crystal, space group, system, functional, remark, result
tetragonal RhHg2, "P4/mmm, No. 123", "neutral Hg vacancy, 24-atom cell", HSE, -, mean density of states in a window of roughly ±0.4 eV centred on E_F 0.351 states/eV per atom
(100)-oriented orthorhombic Co4Pd3 surface, "Immm, No. 71", 6.5 Å film, r²SCAN, -, E_vac − E_F 4.43 eV
PtAlO4, I41md, "neutral Al vacancy, 24-atom cell, from the pure elements", HSE, doubtful: it includes the strain energy of another functional's geometry, defect formation energy 13.80 eV
(11-20)-oriented hexagonal PtPd5 surface, "P-6m2, No. 187", 5.4 Å film, r²SCAN+SOC, -, mean density of states in a window of roughly ±0.2 eV centred on E_F 1.948 states/eV per atom
orthorhombic SrCu, "Pnma, No. 62", -, DFT-LDA, -, mean density of states in a window of roughly ±0.4 eV centred on E_F 0.548 states/eV per atom
Ru2PtNiAl4, P4/mmm, "(110) surface, 8.5 Å film", r²SCAN+rVV10, -, mean density of states in a window of roughly ±0.2 eV centred on E_F 0.414 states/eV per atom
(11-20)-oriented rhombohedral HgAsP surface, "R3m, No. 160", 3.5 Å film, HISS+SOC, doubtful: it includes the strain energy of another functional's geometry, surface energy σ 0.42 J m-2
tetragonal MgIn5Se8, "I-4m2, No. 119", "neutral C interstitial, 28-atom cell", OFR2, -, mean density of states in a window of roughly ±0.4 eV centred on E_F 0.113 states/eV per atom
monoclinic SrPdIn4, "P21/m, No. 11", "Ni substituting for Pd, 1 in 4", r²SCAN, -, mean density of states in a window of roughly ±0.4 eV centred on E_F 0.376 states/eV per atom
hexagonal Nb3S4, "P63/m, No. 176", "La substituting for Nb, 1 in 12", HSE, -, mean density of states in a window of roughly ±0.4 eV centred on E_F 0.198 states/eV per atom
tetragonal ordered Ga0.25Al0.75As, "I-42m, No. 121", "Sn substituting for Al (site 1 of 2), 1 in 15", PET-OMat-S+D3(BJ) (machine-learned potential), -, substitution energy E_sub 1.01 eV
(001)-oriented cotunnite-type MnF2 surface, -, 6.9 Å film, HSE, not the ground state, highest spin moment of any atom 4.423 μ_B
cubic Rb2LiLuCl6, "Fm-3m, No. 225", "Se substituting for Cl, 8.33% Se", optB88-vdW, -, net μ_spin per cell 1 μ_B; highest spin moment of any atom 0.748 μ_B
fluorite-type PtSn2, Fm-3m, "(110) surface, 11.4 Å film", DFT-LDA, -, mean density of states in a window of roughly ±0.2 eV centred on E_F 0.445 states/eV per atom
RuCuO4, -, "film with its surfaces parallel to the (010) planes, about 9 Å thick ({100} on the underlying tetragonal axes), with S for the outermost O", HSE, -, calculated band gap 0.00 eV
trigonal MnFe2Co2, "P3m1, No. 156", "Al substituting for Co (site 4 of 4), 6.25% Al", GGA-PBEsol, "doubtful: the cells may be in different spin or electronic states, so their differences needn't come from the stated change", net μ_spin per cell 13.49 μ_B; highest spin moment of any atom 1.533 μ_B
orthorhombic AuAsTe, "Pca21, No. 29", "neutral Au on the As site, 24-atom cell, from the pure elements", mBEEF, doubtful: it includes the strain energy of another functional's geometry, defect formation energy 1.10 eV
(10-10)-oriented trigonal MgY2Rh3 surface, "P-3m1, No. 164", 4.0 Å film, GGA-PBEsol, -, E_vac − E_F 3.07 eV
trigonal ZnIr2Sn2, "P-3m1, No. 164", -, PET-MAD-S 1.6 (machine-learned potential), without LO-TO splitting, highest-frequency Γ mode without LO–TO splitting 195 cm⁻¹
monoclinic Cu2CoCrO4, "C2/m, No. 12", "Ga substituting for Cr, 1 in 4", GGA-PBEsol, -, net μ_spin per cell 3 μ_B; highest spin moment of any atom 2.418 μ_B
Ge3S2Se, P21/m, "P substituting for S (site 2 of 2), 1 in 8", rVV10, -, substitution energy E_sub 1.44 eV
rhombohedral Ba2PrSbO6, "R-3, No. 148", "neutral Pr vacancy, 40-atom cell", HSE, -, calculated ε(lowest unoccupied) − ε(highest occupied) 2.728 eV; net μ_spin per cell 3 μ_B; highest spin moment of any atom 1.068 μ_B
rhombohedral Ba6PtAu2P, "R3, No. 146", "neutral Au vacancy (site 2 of 2), 40-atom cell, from the pure elements", r²SCAN, -, defect formation energy 1.33 eV
luzonite Cu3AsS4, -, "Se substituting for As, 1 in 4", GGA-PBEsol, -, substitution energy E_sub 1.27 eV